formula	case	functional	remark	thermochemical threshold Eth(0 K) [eV]
the gas-phase dissociative electron attachment e⁻ + BHF2 → BHF⁻ + F	-	B2GP-PLYP-D3(BJ)//ωB97X-D3(BJ)	not checked against measurements	7.18
Cl⁻ production by DEA to gas-phase WF3Cl with WF3 as the neutral fragment	-	B2GP-PLYP-D3(BJ)//ωB97X-D3(BJ)	not checked against measurements; a ground state's spin is unsure	0.38
gas-phase dissociative electron attachment e⁻ + BH2(NHtBu) → BH2⁻ + NHtBu	-	CCSD(T)//ωB97X-D3(BJ)	not checked against measurements; a ground state's spin is unsure	5.58
electron-induced loss of a singly charged iodine cation from gas-phase CHI3 leaving neutral CHI2 and 2 free electrons	-	r2SCAN-D4//ωB97X-D3(BJ)	-	12.07
gas-phase dissociative electron attachment e⁻ + Si(OH)2(OEt)2 → Si(OH)(OEt)2⁻ + OH	-	PBE0-D3(BJ)//ωB97X-D3(BJ)	not checked against measurements	4.33
dissociative electron capture by NbF yielding Nb⁻ + F in the gas phase	-	ωB97M-V//ωB97X-D3(BJ)	not checked against measurements; an atom's spin-orbit lowering may be too small	5.18
gas-phase electron-impact dissociative ionization e + GeCl2(NH3) → GeCl2⁺ + NH3 + 2e	-	CCSD(T)//ωB97X-D3(BJ)	not checked against measurements	10.99
gas-phase dissociative ionization e⁻ + Ta(NtBu)F2 → Ta(NtBu)F + F⁺ + 2 e⁻	-	ωB97M-V//ωB97X-D3(BJ)	not checked against measurements; spin-contaminated	24.00
gas-phase dissociative electron attachment e⁻ + InMe(nBu) → InMe⁻ + nBu	-	CCSD(T)//ωB97X-D3(BJ)	not checked against measurements	0.74
gas-phase dissociative ionization e⁻ + GaH3(NCMe) → GaH3 + MeCN⁺ + 2 e⁻	NCMe: acetonitrile	ωB97M-V//ωB97X-D3(BJ)	not checked against measurements	12.43
gas-phase dissociative electron attachment e⁻ + RuCpCl(CO)2 → RuCp(CO)2 + Cl⁻	-	r2SCAN-D4//ωB97X-D3(BJ)	not checked against measurements	-0.26
the gas-phase dissociative ionization e⁻ + CFClBr2 → CClBr2⁺ + F + 2 e⁻	-	B2GP-PLYP-D3(BJ)//ωB97X-D3(BJ)	this method's mean absolute error is over its lab check's limit	12.16
the gas-phase dissociative ionization e⁻ + RuCpH → RuH⁺ + Cp + 2 e⁻	-	B2GP-PLYP-D3(BJ)//ωB97X-D3(BJ)	not checked against measurements; a ground state's spin is unsure	12.27
the gas-phase dissociative ionization e⁻ + SeHF → SeH + F⁺ + 2 e⁻	-	r2SCAN-D4//ωB97X-D3(BJ)	not checked against measurements	20.78
gas-phase dissociative electron attachment e⁻ + MoCp2(OMe)2 → MoCp(OMe)2⁻ + Cp	-	r2SCAN-D4//ωB97X-D3(BJ)	not checked against measurements	1.53
electron-induced loss of a singly charged chlorine cation from gas-phase PtCl(CO)2 leaving neutral Pt(CO)2 and 2 free electrons	-	CCSD(T)//ωB97X-D3(BJ)	not checked against measurements	14.85
gas-phase dissociative electron attachment e⁻ + BMe2(NEtMe) → BMe(NEtMe)⁻ + CH3	-	B2GP-PLYP-D3(BJ)//ωB97X-D3(BJ)	not checked against measurements	4.43
electron-induced loss of a singly charged fluorine cation from gas-phase GeF2Br leaving neutral GeFBr and 2 free electrons	-	ωB97M-V//ωB97X-D3(BJ)	not checked against measurements	20.49
the gas-phase dissociative electron attachment e⁻ + SbH2(SH) → SbH2 + SH⁻	-	B2GP-PLYP-D3(BJ)//ωB97X-D3(BJ)	not checked against measurements	0.29
the gas-phase dissociative ionization e⁻ + IrHCl → IrCl + H⁺ + 2 e⁻	-	B2GP-PLYP-D3(BJ)//ωB97X-D3(BJ)	not checked against measurements	16.40
gas-phase dissociative electron attachment e⁻ + W(NtBu)(NMe2) → W(NtBu) + NMe2⁻	-	PBE0-D3(BJ)//ωB97X-D3(BJ)	not checked against measurements; a ground state's spin is unsure	3.16
gas-phase dissociative ionization e⁻ + InMe2(StBu) → InMe(StBu) + CH3⁺ + 2 e⁻	-	PBE0-D3(BJ)//ωB97X-D3(BJ)	not checked against measurements	12.53
gas-phase dissociative electron attachment e⁻ + P(tBu)Cl2 → PCl2 + tBu⁻	-	CCSD(T)//ωB97X-D3(BJ)	not checked against measurements	2.86
gas-phase electron-impact dissociative ionization TiH + e⁻ → Ti⁺ + H + 2e⁻	-	CCSD(T)//ωB97X-D3(BJ)	not checked against measurements	9.19